DFT results

Q: What does r²SCAN ΔSCF give for a Ga atom (with a share of the trapped electrons; neighbours O at 1.96, 1.97 and 1.97 Å; nearest metal Zn at 2.41 Å; 2.56 Å from the defect) at interstitial H (charge -1; as a hydroxyl; nearest metals Zn at 2.4 Å, Ga at 2.5 Å, Ga at 2.6 Å, Zn at 2.7 Å and Ga at 3.0 Å) in gallium zinc oxide (amorphous, 1 Ga per 1 Zn) (remark: not checked against measurements; a learned potential made the glass; metals trap two of the electrons; includes a lasting rearrangement of the glass; without the cell's charged background, about 0.2 eV higher per unit of positive charge)?
A: The Ga 2p BE shift vs. mean Ga BE of the defect-free film is -0.12 eV.

Task: estimate the r²SCAN ΔSCF result for a Ga atom (neighbours O at 1.84, 1.84 and 1.87 Å; H at 1.60 Å; nearest metal Zn at 2.97 Å; 1.6 Å from the defect) at an O vacancy holding one H (charge +1; as H on metal; the missing O was bonded to 3 Ga; nearest metals Ga at 1.9 Å, Ga at 2.0 Å, Ga at 2.3 Å, Ga at 3.4 Å and Ga at 3.4 Å) in gallium zinc oxide (amorphous, 5 Ga per 1 Zn) (remark: not checked against measurements; a learned potential made the glass; without the cell's charged background, about 0.2 eV higher per unit of positive charge).
Answer: Ga 2p BE shift vs. mean Ga BE of the defect-free film 0.25 eV

Q: What does LAK ΔSCF on r²SCAN geometries give for a Ga atom (neighbours O at 1.79, 1.83, 1.84 and 1.86 Å; nearest metal Ga at 2.71 Å; 2.2 Å from the defect) at an O vacancy (charge +2; the missing O was bonded to 1 In and 2 Ga; nearest metals Ga at 2.2 Å, Ga at 2.4 Å, Ga at 2.8 Å, Ga at 2.8 Å and In at 2.9 Å) in indium gallium oxide (amorphous, 1 In per 5 Ga) (remark: not checked against measurements; a learned potential made the glass; without the cell's charged background, about 0.2 eV higher per unit of positive charge)?
A: The Ga 2p BE shift vs. mean Ga BE of the defect-free film is 0.09 eV.

Q: What does r²SCAN ΔSCF give for a Ga atom (neighbours O at 1.84, 1.86, 1.93, 2.08 and 2.09 Å; nearest metal Ga at 2.99 Å) in amorphous 3:2:1 indium-gallium-zinc oxide (quenched structure 8, no defects) (remark: not checked against measurements; a learned potential made the glass)?
A: The Ga 2p BE shift vs. mean Ga BE of the defect-free film is -0.12 eV.

Q: What does LAK ΔSCF on r²SCAN geometries give for a Ga atom (with a share of the trapped electrons; neighbours O at 1.93, 1.93, 2.00 and 2.27 Å; nearest metal Ga at 2.56 Å; 1.59 Å from the defect) at an O vacancy (charge 0; the missing O was bonded to 1 In, 2 Ga and 1 Zn; nearest metals Ga at 1.6 Å, Ga at 1.6 Å, In at 2.2 Å, Zn at 2.4 Å and In at 3.7 Å) in amorphous 2:1:1 indium-gallium-zinc oxide (remark: not checked against measurements; a learned potential made the glass)?
A: The Ga 2p BE shift vs. mean Ga BE of the defect-free film is 0.14 eV.

Q: What does r²SCAN ΔSCF give for a Ga atom (with a share of the trapped electrons; neighbours O at 1.91, 1.92 and 1.96 Å; nearest metal Zn at 2.49 Å; 1.54 Å from the defect) at an O vacancy with one H 2.9 Å away (charge -1; as H on metal; the missing O was bonded to 1 Ga and 2 Zn; the metals nearest to the vacant site are Ga at 1.5 Å, Zn at 1.7 Å, Zn at 1.8 Å, Zn at 2.7 Å and Ga at 3.3 Å) in amorphous 1:3:6 indium-gallium-zinc oxide (remark: not checked against measurements; a learned potential made the glass; metals trap two of the electrons, and in HSE06 such forms are almost never as stable as charge +1; without the cell's charged background, about 0.2 eV higher per unit of positive charge)?
A: The Ga 2p BE shift vs. mean Ga BE of the defect-free film is -0.48 eV.

Task: estimate the LAK ΔSCF on r²SCAN geometries result for a Ga atom (neighbours O at 1.81, 1.84 and 1.91 Å; H at 1.56 Å; nearest metal In at 3.19 Å; 1.56 Å from the defect) at an O vacancy holding two H (charge 0; as two H on metals; the missing O was bonded to 3 Ga; nearest metals Ga at 2.1 Å, Ga at 2.3 Å, Ga at 2.9 Å, Zn at 3.0 Å and Ga at 3.2 Å) in amorphous 1:4:1 indium-gallium-zinc oxide (remark: not checked against measurements; a learned potential made the glass; includes a lasting rearrangement of the glass).
Answer: Ga 2p BE shift vs. mean Ga BE of the defect-free film 0.00 eV

Q: What does HSE06 ΔSCF on r²SCAN geometries give for interstitial W in wurtzite GaN (space group P63mc) (charge 0, atom: Ga with 3 N at 1.90 to 2.43 Å and 1 W at 2.31 Å, 2.3 Å from the defect) (remark: such values missed their lab check, which had only other elements; metastable, as the same atoms form a lower defect)?
A: The Ga 2p core-level shift relative to the perfect crystal is -0.49 eV.

Task: estimate the r²SCAN ΔSCF result for a Ga atom (with a share of the trapped electrons; neighbours O at 1.87, 1.89 and 1.92 Å; nearest metal Zn at 2.31 Å; 4.15 Å from the defect) at interstitial H (charge -1; as a hydroxyl; nearest metals Zn at 2.2 Å, Zn at 2.5 Å, Ga at 2.5 Å, Ga at 2.7 Å and Ga at 2.7 Å) in amorphous Ga-Zn oxide (Ga:Zn = 2:1) (remark: not checked against measurements; a learned potential made the glass; the structure isn't a minimum in HSE06; metals trap two of the electrons; includes a lasting rearrangement of the glass; without the cell's charged background, about 0.2 eV higher per unit of positive charge).
Answer: Ga 2p BE shift vs. mean Ga BE of the defect-free film -1.05 eV

Task: estimate the r²SCAN ΔSCF result for a Ga atom (with a share of the trapped electrons; neighbours O at 1.88, 1.89 and 1.90 Å; nearest metal In at 2.73 Å; 1.61 Å from the defect) at an O vacancy (charge 0; the missing O was bonded to 2 In and 1 Ga; nearest metals Ga at 1.6 Å, In at 1.8 Å, In at 2.5 Å, In at 3.3 Å and In at 3.5 Å) in amorphous 4:1:1 indium-gallium-zinc oxide (remark: not checked against measurements; a learned potential made the glass).
Answer: Ga 2p BE shift vs. mean Ga BE of the defect-free film -0.44 eV

Task: estimate the r²SCAN ΔSCF result for a Ga atom (with a share of the trapped electrons; neighbours O at 1.82, 1.88 and 1.93 Å; nearest metal Ga at 2.43 Å; 1.99 Å from the defect) at an O vacancy holding one H (charge -1; as H on metal; the missing O was bonded to 3 Ga; nearest metals Ga at 1.9 Å, Ga at 1.9 Å, Ga at 2.0 Å, Ga at 2.6 Å and Ga at 3.2 Å) in glassy Ga2O3 (remark: not checked against measurements; a learned potential made the glass; metals trap two of the electrons; without the cell's charged background, about 0.2 eV higher per unit of positive charge).
Answer: Ga 2p BE shift vs. mean Ga BE of the defect-free film -0.76 eV

Q: What does r²SCAN ΔSCF on HSE06 geometries give for a Ga atom (bonded to 4 N at 1.93 to 1.99 Å; 3.4 Å from the defect's centre; 4.2 Å into the GaN from the interface at the N face (000-1) of GaN) at interstitial H (charge +1; 5.4 Å into the GaN from the interface at the N face (000-1) of GaN) in a stack of Al2SiO5/GaN(0001) interface (remark: atoms' shifts narrowly missed their lab check; one small model of the interface)?
A: The defect-induced shift in the Ga 2p binding energy of the same atom is 0.38 eV.

Task: estimate the r²SCAN ΔSCF result for a Ga atom (neighbours O at 1.83, 1.85 and 1.87 Å; H at 1.64 Å; nearest metal Ga at 2.98 Å; 1.64 Å from the defect) at an O vacancy holding two H (charge +2; as one H on metal and a hydroxyl; the missing O was bonded to 2 Ga and 1 Zn; nearest metals Ga at 1.8 Å, Zn at 1.9 Å, Ga at 2.8 Å, Ga at 3.2 Å and In at 3.5 Å) in amorphous 10:1:1 indium-gallium-zinc oxide (remark: not checked against measurements; a learned potential made the glass; without the cell's charged background, about 0.2 eV higher per unit of positive charge).
Answer: Ga 2p BE shift vs. mean Ga BE of the defect-free film 0.04 eV

Task: estimate the LAK ΔSCF on r²SCAN geometries result for a Ga atom (with a share of the trapped electrons; neighbours O at 1.82, 1.86 and 2.05 Å; nearest metal In at 2.57 Å; 2.34 Å from the defect) at interstitial H (charge -1; as a hydroxyl; nearest metals Ga at 2.3 Å, Zn at 2.4 Å, Zn at 2.7 Å, In at 2.8 Å and Ga at 2.8 Å) in amorphous In-Ga-Zn oxide (In:Ga:Zn = 1:3:2) (remark: not checked against measurements; a learned potential made the glass; metals trap two of the electrons, and in HSE06 such forms are almost never as stable as charge +1; includes a lasting rearrangement of the glass; without the cell's charged background, about 0.2 eV higher per unit of positive charge).
Answer: Ga 2p BE shift vs. mean Ga BE of the defect-free film -0.24 eV

Q: What does HSE06 ΔSCF on r²SCAN geometries give for a Ga atom (neighbours O at 1.85, 1.85 and 1.85 Å; H at 1.62 Å; nearest metal In at 2.98 Å; 1.62 Å from the defect) at an O vacancy holding one H (charge +1; as H on metal; the missing O was bonded to 2 Ga and 1 Zn; nearest metals Ga at 1.7 Å, Zn at 2.1 Å, Ga at 2.4 Å, Zn at 3.5 Å and Zn at 3.6 Å) in amorphous 1:1:2 indium-gallium-zinc oxide (remark: not checked against measurements; a learned potential made the glass; without the cell's charged background, about 0.2 eV higher per unit of positive charge)?
A: The Ga 2p BE shift vs. mean Ga BE of the defect-free film is 0.51 eV.

Q: What does r²SCAN ΔSCF give for a Ga atom (neighbours O at 1.83, 1.83, 1.85 and 1.89 Å; nearest metal Zn at 3.02 Å) in gallium zinc oxide (amorphous, 1 Ga per 2 Zn) (quenched structure 5, no defects) (remark: not checked against measurements; a learned potential made the glass)?
A: The Ga 2p BE shift vs. mean Ga BE of the defect-free film is -0.33 eV.